Calculated properties

the reaction CH2NH* → CHNH* + H* on Al/Ru-terminated RuAl(110) | harmonic transition-state theory on optB88-vdW//rev-vdW-DF2 (remark: the same calculation in rev-vdW-DF2 missed its lab check on barriers) | log10 of the forward rate constant in s⁻¹ (200 °C): 13.0 | log10 of the forward rate constant in s⁻¹ (300 °C): 13.1 | log10 of the forward rate constant in s⁻¹ (400 °C): 13.1 | log10 of the backward rate constant in s⁻¹ (300 °C, per site at unit coverages): 7.8 | log10 of the reaction probability per collision from the gas (300 °C): 0.0
reaction SiH(CH3)3* → SiH(CH3)2* + CH3* on Ir(111) precovered with 2.5 Me-amd per nm², 1.61 nm² cell, Me-amd: N,N'-dimethylacetamidinate | harmonic transition-state theory on optB88-vdW//rev-vdW-DF2 (remark: the same calculation in rev-vdW-DF2 missed its lab check on clean surfaces' barriers; may be too fast, as any rise to the separated fragments isn't counted) | log10 of the forward rate constant in s⁻¹ (200 °C): -9.9 | log10 of the forward rate constant in s⁻¹ (300 °C): -6.2 | log10 of the forward rate constant in s⁻¹ (400 °C): -3.7 | log10 of the reaction probability per collision from the gas (300 °C, if the layer doesn't block it): -16.1
reaction Rh(EtCp)(chd)* → Rh(cyclo[C(CHCH3)CHCHCHCH])(chd)* + H* on Rh(111) precovered with 7.6 CO per nm², 1.57 nm² cell, chd: 1,3-cyclohexadiene | harmonic transition-state theory on r2SCAN+rVV10//rev-vdW-DF2 (remark: the same calculation in rev-vdW-DF2 missed its lab check on clean surfaces' barriers; the slab's lower magnetic state isn't used; may be too fast, as any rise to the separated fragments isn't counted) | log10 of the forward rate constant in s⁻¹ (200 °C): 9.5 | log10 of the forward rate constant in s⁻¹ (300 °C): 10.1 | log10 of the forward rate constant in s⁻¹ (400 °C): 10.5
HI* → H* + I*, CoSi(100), Co/Si-terminated, 6.0 I·nm⁻² pre-adsorbed, slab cell with a surface area of 1.17 nm² | harmonic transition-state theory on optB88-vdW//rev-vdW-DF2 (remark: the same calculation in rev-vdW-DF2 missed its lab check on clean surfaces' barriers) | log10 of the forward rate constant in s⁻¹ (200 °C): 5.4 | log10 of the forward rate constant in s⁻¹ (300 °C): 6.6 | log10 of the forward rate constant in s⁻¹ (400 °C): 7.5 | log10 of the backward rate constant in s⁻¹ (300 °C, per site at unit coverages): 7.4 | log10 of the reaction probability per collision from the gas (300 °C, if the layer doesn't block it): -5.2
reaction H₂* → 2 H* on Si-terminated tetragonal WSi₂(112) precovered with 12.1 O per nm², slab cell with a surface area of 1.24 nm² | harmonic transition-state theory on RPBE//rev-vdW-DF2 (remark: the surface itself rearranges; the barrier may be too high, as the path starts above the reactants' lowest state; the layer rearranges into a higher form than its reference, and a lower one may exist; may include a further rebuilding of the surface) | log10 of the forward rate constant in s⁻¹ (200 °C): -0.1 | log10 of the forward rate constant in s⁻¹ (300 °C): 1.7 | log10 of the forward rate constant in s⁻¹ (400 °C): 3.0
Si₃H₈(ads) → SiH₃SiHSiH₃(ads) + H(ads) on MoSi₂(112) (tetragonal, Si termination, I precoverage 5.6 nm⁻²), slab cell with a surface area of 1.24 nm² | harmonic transition-state theory on r2SCAN+rVV10//rev-vdW-DF2 (remark: the same calculation in rev-vdW-DF2 missed its lab check on clean surfaces' barriers; the surface itself rearranges; the barrier may be far too high, as the path may not begin at the reactant's lowest pose; the layer rearranges into a higher form than its reference, and a lower one may exist; the search may have missed a lower arrangement of the layer) | log10 of the forward rate constant in s⁻¹ (200 °C): -0.8 | log10 of the forward rate constant in s⁻¹ (300 °C): 1.4 | log10 of the forward rate constant in s⁻¹ (400 °C): 3.0
the reaction SiH2OC(CH3)(CHC(CH3)(O))* → SiHOC(CH3)(CHC(CH3)(O))* + H* on Pt(111) | harmonic transition-state theory on rev-vdW-DF2 (remark: this method missed its lab check on barriers; the saddle is mainly another motion than the bond's breaking) | log10 of the forward rate constant in s⁻¹ (200 °C): 12.3 | log10 of the forward rate constant in s⁻¹ (300 °C): 12.4 | log10 of the forward rate constant in s⁻¹ (400 °C): 12.5 | log10 of the backward rate constant in s⁻¹ (300 °C, per site at unit coverages): 2.2
elementary step AlH₃Cl* + * → AlH₂Cl* + H* on NiAl(100) with Al termination | harmonic transition-state theory on r2SCAN+rVV10//rev-vdW-DF2 (remark: the same calculation in rev-vdW-DF2 missed its lab check on barriers) | log10 of the forward rate constant in s⁻¹ (200 °C): 8.7 | log10 of the forward rate constant in s⁻¹ (300 °C): 9.4 | log10 of the forward rate constant in s⁻¹ (400 °C): 9.9 | log10 of the backward rate constant in s⁻¹ (300 °C, per site at unit coverages): 9.1
reaction Ru(cod)(CO)3* → Ru(CO)3* + cod* on Ru(0001) precovered with 7.5 O per nm², 1.59 nm² cell, cod: 1,5-cyclooctadiene | harmonic transition-state theory on rev-vdW-DF2 (remark: this method missed its lab check on clean surfaces' barriers; a ligand is bound by another atom than usual; the barrier may be far too high, as the path may not begin at the reactant's lowest pose; only an estimate, as no saddle converged; may be too fast, as any rise to the separated fragments isn't counted) | log10 of the forward rate constant in s⁻¹ (200 °C): -5.1 | log10 of the forward rate constant in s⁻¹ (300 °C): -1.1 | log10 of the forward rate constant in s⁻¹ (400 °C): 1.7
Nb(CH₃)₃Cl₂(ads) → Nb(CH₃)₃Cl(ads) + Cl(ads) on Si-terminated NbSi₂(101̄2), CH₃-precovered at 6.5 nm⁻², slab cell with a surface area of 1.53 nm² | harmonic transition-state theory on RPBE//rev-vdW-DF2 (remark: the surface itself rearranges; the barrier may be far too high, as the path may not begin at the reactant's lowest pose; the layer rearranges into a higher form than its reference, and a lower one may exist; may include a further rebuilding of the surface; no saddle was found on the path; may be too fast, as any rise to the separated fragments isn't counted; the reactant is unbound in this method, so this means little) | log10 of the forward rate constant in s⁻¹ (200 °C): -33.0 | log10 of the forward rate constant in s⁻¹ (300 °C): -25.6 | log10 of the forward rate constant in s⁻¹ (400 °C): -20.4
AlHI* → AlI* + H* step on Al-terminated D0₂₃-ZrAl₃(110) | harmonic transition-state theory on r2SCAN+rVV10//rev-vdW-DF2 (remark: the same calculation in rev-vdW-DF2 missed its lab check on barriers) | log10 of the forward rate constant in s⁻¹ (200 °C): 10.4 | log10 of the forward rate constant in s⁻¹ (300 °C): 10.9 | log10 of the forward rate constant in s⁻¹ (400 °C): 11.3 | log10 of the backward rate constant in s⁻¹ (300 °C, per site at unit coverages): 10.9
HfSi(210) surface reaction SiHI₂* → SiHI* + I* (Si-terminated slab, cell edges b < c < a) | harmonic transition-state theory on RPBE//rev-vdW-DF2 (remark: an adsorbate has partly split) | log10 of the forward rate constant in s⁻¹ (200 °C): 10.5 | log10 of the forward rate constant in s⁻¹ (300 °C): 10.8 | log10 of the forward rate constant in s⁻¹ (400 °C): 11.0
Ta(CH₃)₃Cl₂(ads) → Ta(CH₃)₃Cl(ads) + Cl(ads) on TaSi₂(101̄2) (Si termination, Ta precoverage 17.7 nm⁻²), slab cell with a surface area of 1.53 nm² | harmonic transition-state theory on rev-vdW-DF2 (remark: this method missed its lab check on clean surfaces' barriers; the surface itself rearranges; it may split as it lands; the layer has a lower arrangement that the search missed; the barrier may be far too high, as the path may not begin at the reactant's lowest pose; may be too fast, as any rise to the separated fragments isn't counted) | log10 of the forward rate constant in s⁻¹ (200 °C): 10.4 | log10 of the forward rate constant in s⁻¹ (300 °C): 10.7 | log10 of the forward rate constant in s⁻¹ (400 °C): 11.0
CH₃NHC* → CH₂NHC* + H* on Co/Si-terminated CoSi₂(110) | harmonic transition-state theory on rev-vdW-DF2 (remark: this method missed its lab check on barriers) | log10 of the forward rate constant in s⁻¹ (200 °C): 0.4 | log10 of the forward rate constant in s⁻¹ (300 °C): 2.4 | log10 of the forward rate constant in s⁻¹ (400 °C): 3.8 | log10 of the backward rate constant in s⁻¹ (300 °C, per site at unit coverages): 5.2
the reaction Al(CH3CH(CH2)CH3)* → Al* + CH3CH(CH2)CH3* on Al-terminated Ni2Al3(10-11) | harmonic transition-state theory on r2SCAN+rVV10//rev-vdW-DF2 (remark: the same calculation in rev-vdW-DF2 missed its lab check on barriers) | log10 of the forward rate constant in s⁻¹ (200 °C): 2.8 | log10 of the forward rate constant in s⁻¹ (300 °C): 4.5 | log10 of the forward rate constant in s⁻¹ (400 °C): 5.8 | log10 of the backward rate constant in s⁻¹ (300 °C, per site at unit coverages): 2.6
SiCl₂N(CH₃)₂* → N(CH₃)₂* + SiCl₂* step on the Ni/Si-terminated NiSi(010) slab (bulk axes ordered b < a < c) | harmonic transition-state theory on RPBE//rev-vdW-DF2 | log10 of the forward rate constant in s⁻¹ (200 °C): 6.9 | log10 of the forward rate constant in s⁻¹ (300 °C): 7.9 | log10 of the forward rate constant in s⁻¹ (400 °C): 8.6 | log10 of the backward rate constant in s⁻¹ (300 °C, per site at unit coverages): 4.7